r²SCAN run on SrRuRhGe2 in I-4m2 finished: real dielectric function ε_1(633 nm) = 4.3, ε_2 at 633 nm = 16
r²SCAN run on Ti7NbN8 in Fm-3m finished: bulk elastic modulus = 301 GPa
r2SCAN+rVV10 run on Y5BiSe4 in C2/m finished: R(450 nm) = 23 %, R(550 nm) = 19 %, R(633 nm) = 30 %, R(650 nm) = 34 %
r²SCAN run on MgCu5Zn7 in Imm2 finished: calculated electronic band gap = 0.00 eV
r²SCAN run on shandite-type Pd3Tl2S2 finished: reflection dip wavelength λ_dip = 410 nm, reflectance at the dip minimum = 32 %
r²SCAN run on Sr3Ni2Ga3 in C2/m finished: ε″ (interband, 3 eV) = 6.1, ε″ (interband, 5 eV) = 3.9
r2SCAN+rVV10 run on BaSrBi4 in Pm finished: R(450 nm) = 54 %, R(550 nm) = 52 %, R(633 nm) = 53 %, R(650 nm) = 53 %
HSE run on Li4TiTe3O12 in P2 finished: calculated direct gap E_g^dir = 3.40 eV, calculated fundamental gap including spin–orbit effects = 3.20 eV, calculated minimum direct band gap with spin-orbit coupling = 3.40 eV
r²SCAN run on TbAu2Si2 in I4/mmm finished: real dielectric function ε_1(633 nm) = 4.5, ε_2 at 633 nm = 16
r2SCAN+rVV10 run on Y2PTe in R3m finished: CIE L* = 64, a* coordinate in CIELAB color space = 6, CIELAB b* = 3, colour coordinate C* (CIELAB) = 7
r2SCAN+rVV10 run on TlCeSiS4 in P-1 finished: DOS effective mass m_d* of the conduction band = 21 mₑ, effective density of states in the conduction band at room temperature = 2.4e+21 cm⁻³, gap to the next-higher conduction band in the same spin channel = 0.00 eV, hole density-of-states effective mass = 25 mₑ, effective DOS N_v (T = 300 K) = 3.1e+21 cm⁻³, energy separation to the next valence band of the same spin = 0.03 eV
r2SCAN+rVV10 run on RbTcCl6 in R-3m finished: calculated electronic band gap = 0.00 eV
r²SCAN run on Cs2LiTlF6 in Fm-3m finished: V/N = 16.8 Å^3/atom
r²SCAN run on MgHf12In3 in P4/mmm finished: minimum Hf–Hf interatomic distance = 3.11 Å, NN Hf–In separation = 3.12 Å, NN Mg–Hf separation = 3.12 Å
r²SCAN run on NbOF3 in P2_12_12_1 finished: calculated direct gap E_g^dir = 4.35 eV
r²SCAN run on Ti3Pd2Zn in Pmmm finished: average partial charge on titanium by Bader partitioning = 1.16 e, average partial charge on palladium by Bader partitioning = -1.33 e, average partial charge on zinc by Bader partitioning = -0.82 e
r²SCAN run on post-perovskite Al2O3 finished: dE_g/dP = 47.2 meV/GPa, calculated V(dE_g/dV) = -9.73 eV, calculated dE_g^dir/d ln V = -9.73 eV, bulk modulus (K) = 206 GPa; vs experimental value: Al2O3 (corundum, R-3c): bulk modulus = 257 GPa (isothermal)
r²SCAN run on BaCuAgGe2 in I-4m2 finished: maximum ρλ over the transport axes = 16.5 ×10⁻¹⁶ Ω m²
r²SCAN run on HfMnRu2 in P4/mmm finished: free-carrier plasma frequency = 4.75 eV, root-mean-square Fermi velocity = 5.38 ×10⁵ m/s, λ × ρ_0 = 13.0 ×10⁻¹⁶ Ω m², minimum plasma frequency = 4.63 eV, plasma frequency along the direction where it is highest = 4.99 eV, figure of merit ρλ along the optimal transport axis = 12.1 ×10⁻¹⁶ Ω m²
r²SCAN run on Y3Sc3ReTe2 in P-62m finished: CIE L* = 76, a* coordinate in CIELAB color space = 0.00, CIELAB b* = 7, colour coordinate C* (CIELAB) = 7
r²SCAN run on Mo4Fe2Si5 in Ibam finished: NN Fe–Si separation = 2.38 Å, NN Mo–Si separation = 2.41 Å, minimum Si–Si interatomic distance = 2.42 Å
r²SCAN run on Ba2RuF8 in C2/m (remark: elastically unstable) finished: density ρ = 4.43 g/cm³
HSE run on Mn6O11F in P1 finished: calculated electronic band gap = 1.46 eV
r2SCAN+rVV10 run on FrLaMnTe3 in Cmcm finished: average partial charge on francium by Bader partitioning = 0.79 e, average partial charge on lanthanum by Bader partitioning = 1.74 e, average partial charge on manganese by Bader partitioning = 0.90 e, average partial charge on tellurium by Bader partitioning = -1.14 e
r²SCAN run on La2TiPt3Si4 in P-4m2 finished: mean imaginary dielectric constant ε₂ due to interband transitions at wavelengths of 800 to 2500 nm = 27
r²SCAN run on TaCr3Ga2C2 in P3m1 finished: magnetization = 0.17 T, spin polarization at E_F = -13 %
r²SCAN run on MnIr4Al5 in P4/mmm finished: calculated electronic band gap = 0.00 eV
r2SCAN+U run on Ra2LaWO6 in R-3m finished: electron eff. mass (ab plane) = 1.5 mₑ, electron mass parallel to the c-axis = 1.3 mₑ
r²SCAN run on CaInF6 in Fm-3m finished: calculated total gap width in the non-metallic spin channel = 7.33 eV
r²SCAN run on LiPbPO4 in Pna2_1 finished: average partial charge on lithium by Bader partitioning = 0.90 e, average partial charge on lead by Bader partitioning = 1.49 e, average partial charge on phosphorus by Bader partitioning = 3.86 e, average partial charge on oxygen by Bader partitioning = -1.56 e
r²SCAN run on Sr2CuAu4Sn3 in P-4m2 finished: D(E_F) = 0.33 per eV per atom
r²SCAN run on Fe6GaAl in P4/mmm finished: 3p orbital population per Al atom (occupied states) = 2.6, normalized first moment of the occupied Al 3p projected density of states about E_F = -3.94 eV